According to PBEsol on HSE06 geometries, Sn on Ga's site next to interstitial H in zinc-blende GaAs (space group F-43m) (charge +1, spin 1/2, about C3v symmetry, nucleus: As with 4 Ga at 2.45 Å, 6.22 Å from the atom with the most spin, mean of 3 alike) (remark: this charge is never the stable one; the isotropic part lacks core polarization; in a test radical the isotropic part was over 25% off the all-electron value) has an isotropic hyperfine coupling to arsenic-75 of 18.1 MHz and a ⁷⁵As dipolar hyperfine coupling A_dip (A∥ = A_iso + 2A_dip) of 7.47 MHz.